First-principles data

We ran rev-vdW-DF2//r²SCAN+rVV10 on the etch step (*N)SnF3 + HF(g) → *NH + SnF4(g) (HF breaking the last Sn-N back bond; once the site has reacted with 2 HF; Sn in place of the reacting Si atom; the site also has a dative bond to *NH; the site also has a dative bond to *NH2) on β-Si₃N₄(0001) slab capped with 6.0 NH₂/nm² and 6.0 NH/nm² (1.50 nm² slab model) (remark: not checked against measurements) and found that its adsorption energy before reaction (negative if bound) is -0.88 eV.
When the reaction O-Ge(OEt)3* + Te(SiMe3)2 → O-Ge(OEt)2(Te(SiMe3))* + SiMe3(OEt) (ligand swap with a co-reactant; following O-H* + Ge(OEt)4 → O-Ge(OEt)3* + EtOH; the grafted Ge is bonded to one O of the surface) on α-cristobalite SiO₂(101) surface with 4.9 single silanol groups/nm² (lateral cell size 1.63 nm²) is calculated with HSE06-D3(BJ)//r²SCAN+rVV10 with a ωB97M-V cluster correction (remark: not checked against measurements), the adsorption energy before reaction (negative if bound) is -0.77 eV, the reaction energy (from the separated reactants to the separated products) is -0.84 eV, the reaction energy (from the separated reactants to the adsorbed products, before desorption) is -1.51 eV and the desorption energy of the gaseous product is 0.67 eV.
When the reaction Sn(NMe2)4 → Sn(NMe2)3* + NMe2* (dissociative adsorption) on bare Si(100), with buckled dimers (p(2×2)) (1.18 nm² cell) is calculated with RPBE//r²SCAN+rVV10 (remark: not checked against measurements), the adsorption energy before reaction (negative if bound) is 0.28 eV, the reaction energy (from the separated reactants to the product) is -2.51 eV and the reaction energy (from the separated reactants to the product, at the best site found) is -2.98 eV.
When the reaction GeH4(g) → GeH3* + H* (dissociative adsorption; GeH3 goes to the N atom and H to the Al atom) at two bonded surface atoms (bare Al and bare N) on clean AlN(101̄0) surface (lateral cell area of 1.23 nm²) is calculated with RPBE//r²SCAN+rVV10 (remark: not checked against measurements), the adsorption energy before reaction (negative if bound) is -0.04 eV, the reaction energy (from the separated reactants to the product) is -1.25 eV and the reaction energy (from the separated reactants to the product, at the best site found) is -1.70 eV.
When the reaction O-AlMe(OiPr)* + O3 → O-Al(OiPr)(CH2-OOOH)* (oxidant's insertion; following O-H* + AlMe2(OiPr) → O-AlMe(OiPr)* + CH4; the grafted Al is bonded to one O and one OH of the surface) on (0001)-oriented α-Al₂O₃ with a hydroxylated surface, 15.3 bridge-bonded OH per nm² (lateral cell area of 1.37 nm²) is calculated with RPBE//r²SCAN+rVV10 (remark: not checked against measurements; an electron probably moves on adsorption; its electronic state is in doubt; the surface has already gained unpaired spins), the adsorption energy before reaction (negative if bound) is -0.10 eV.
When the reaction H2(g) + Cl* → H* + HCl(g) (exchange with a surface group; the molecule's H atom bonds to the surface group's Cl atom, and the rest of the molecule stays on the surface) at a surface Al atom on otherwise adsorbate-free AlSb(110) surface (neighbouring Sb atom carrying H, lateral cell area 1.61 nm²) is calculated with r²SCAN+rVV10 (remark: not checked against measurements; that state lies past the path's highest saddle), the adsorption energy before reaction (negative if bound) is -0.11 eV.
We ran r²SCAN+rVV10 on the etch step *ZrBr + HBr(g) → *ZrBr-Br + H (on 1 O), where Br is shared with Zr (HBr splitting its H-Br bond; once the site has reacted with 1 HBr) on bare monoclinic ZrO2(-111) (1.33 nm² cell) (remark: not checked against measurements) and found that its adsorption energy before reaction (negative if bound) is -0.73 eV.
We ran rev-vdW-DF2//r²SCAN+rVV10 on the reaction N2H4 → NHNH2* + H* (dissociative adsorption) on bare monoclinic HfO2(-111) (1.31 nm² cell) (remark: not checked against measurements) and found that its adsorption energy before reaction (negative if bound) is -1.94 eV, its reaction energy (from the separated reactants to the product) is -1.06 eV and its reaction energy (from the separated reactants to the product, at the best site found) is -1.72 eV.